DFT results

| crystal | space group | case | functional | remark | result |
|---|---|---|---|---|---|
| Rh2RuSn3U3 | P-6, hexagonal | (0001) biaxial strain, ε = +1.5% | optB88-vdW | - | density of states within about 0.2 eV of the Fermi energy 1.619 states/eV per atom; spin polarization around the Fermi energy 85.21 %; maximum atom-resolved spin moment 1.882 Bohr magnetons |
| ordered Sn0.6Si0.4 | R-3m, rhombohedral | (0001) biaxial strain, ε = +1% | vdW-DF-C09 | - | density of states within about 0.2 eV of the Fermi energy 0.044 states/eV per atom; ΔE vs. the undeformed cell 2.071 meV/atom; average in-plane stress (tensile positive) 1.168 GPa |
| Ir3Ru4 | Imm2 | - | HSE06 | - | density of states within about 0.2 eV of the Fermi energy 0.731 states/eV per atom |
| Al4MgSr | F-43m, cubic | - | OFR2 | - | density of states within about 0.2 eV of the Fermi energy 0.460 states/eV per atom |
| AlNi2Cu5 | C2/m | - | vdW-DF3-opt2 | - | density of states within about 0.2 eV of the Fermi energy 0.394 states/eV per atom |
| BaLaMnO4 | I4mm, tetragonal | - | SCAN | - | density of states within about 0.2 eV of the Fermi energy 0.135 states/eV per atom; spin polarization around the Fermi energy 100 %; maximum atom-resolved spin moment 3.737 Bohr magnetons |
| Co3Fe3MnPt | Pmm2, orthorhombic | (010) biaxial strain, ε = +2.4% | BEEF-vdW | - | density of states within about 0.2 eV of the Fermi energy 0.818 states/eV per atom; spin polarization around the Fermi energy -47.98 %; maximum atom-resolved spin moment 3.051 Bohr magnetons; ΔE vs. the undeformed cell 13.65 meV/atom; average in-plane stress (tensile positive) 7.050 GPa |
| Ga3Ge2NiSc3 | P-62m, hexagonal | - | PBEsol | - | density of states within about 0.2 eV of the Fermi energy 0.516 states/eV per atom; Hill shear modulus 56.91 GPa; Young's modulus E in the Hill approximation 144.0 GPa; elastic stiffness coefficient c11 155.4 GPa; elastic stiffness coefficient c12 82.50 GPa; elastic stiffness coefficient c13 63.58 GPa |
| ordered Ge1.5Si0.5C | Imm2, orthorhombic | - | r2SCAN | - | density of states within about 0.2 eV of the Fermi energy 0.217 states/eV per atom |
| CrRuFe2 | P4/mmm | - | LDA | doubtful | density of states within about 0.2 eV of the Fermi energy 1.232 states/eV per atom; average electron speed at the Fermi level 3.398 10⁵ m/s; spin polarization around the Fermi energy -29.65 %; maximum atom-resolved spin moment 1.022 Bohr magnetons |
| Fe7Ni3 | C2/m, monoclinic | - | r2SCAN | - | density of states within about 0.2 eV of the Fermi energy 0.734 states/eV per atom; spin polarization around the Fermi energy -66.23 %; maximum atom-resolved spin moment 2.826 Bohr magnetons |
| Nb8Ti | I4/mmm | -1.2% biaxial strain in the (100) plane | r2SCAN | - | density of states within about 0.2 eV of the Fermi energy 1.466 states/eV per atom; ΔE vs. the undeformed cell 3.876 meV/atom; average in-plane stress (tensile positive) -2.949 GPa |
| BNi2Rh4Ti2 | I4/mmm, tetragonal | -1% uniaxial deformation along [110] | PBEsol | - | density of states within about 0.2 eV of the Fermi energy 0.633 states/eV per atom; ΔE vs. the undeformed cell 0.899 meV/atom; σ (uniaxial, tension positive) -2.443 GPa |
| MoZr8 | I4/mmm, tetragonal | - | LDA | - | density of states within about 0.2 eV of the Fermi energy 1.508 states/eV per atom |
| As4Te3 | R-3m, rhombohedral | (0001) biaxial strain, ε = +0.8% | r2SCAN | - | density of states within about 0.2 eV of the Fermi energy 0.071 states/eV per atom; ΔE vs. the undeformed cell 0.898 meV/atom; average in-plane stress (tensile positive) 0.674 GPa |
| AlIn2N2P | P3m1, trigonal | - | BLYP | - | density of states within about 0.2 eV of the Fermi energy 0.099 states/eV per atom |